Computed values

[Pb(SO4)(OH)(H2O)]⁻ in aqueous solution, distorted trigonal pyramidal, singlet, ligand bound by 1 sulfuryl O; ligand, in any protonation state: sulfate
functional: ωB97M-V/SMD//B3LYP-D4 with no outer waters
Wiberg bond order of the Pb–O bond to the ligand's sulfuryl group: 0.36
Wiberg bond order of the Pb–hydroxide bond: 0.62
lead–water Wiberg bond order (WBO): 0.25